| Crystal | System | Theory | Remark | Hole Schottky barrier height with polarization pointing toward the interface [eV] |
|---|---|---|---|---|
| orthorhombic (Pca2_1) HfO2(001) ferroelectric capacitor with B-terminated ZrB2(0001) electrodes at zero bias | single-domain slab with 8 cation planes, ZrB2 in the AlB2 structure strained to fit it, atomically abrupt interfaces, polarization measured from the cubic fluorite structure | HSE06 band edges on the r2SCAN+rVV10 line-up | this method missed its lab check | 2.36 |
| orthorhombic (Pca2_1) HfO2(001) ferroelectric capacitor with N-terminated NbN(111) electrodes at zero bias | 8 cation layers thick, NbN (NaCl structure) strained to the film's in-plane lattice, single-domain state, abrupt interfaces, polarization zero at cubic fluorite | PBEsol with a finer k-mesh on r2SCAN+rVV10 geometries | the same calculation in HSE06 missed its lab check; an electrode reconstructed | 0.54 |